formula  space group  system  theory  remark  result
tetragonal CuGa3As2Se2  P-4m2, #115  hydrogen in an interstitial position, in the growth that favours it most  r²SCAN with HSE06 band edges  -  charge-state +1 formation energy (EF at the VB maximum) 1.24 eV; charge-state -1 formation energy (EF at the VB maximum) 2.90 eV
Pb3SnTe4  P4/mmm  Te vacancy, site 1d at 0.5 0.5 0.5, in the growth that favours it most  r²SCAN+rVV10 with HSE06 band edges  further charges may be stable  midgap formation energy 1.70 eV